DFT results

r²SCAN+rVV10 run on Cu3PdNi4 (space group No. 166) finished: computed band gap = 0.00 eV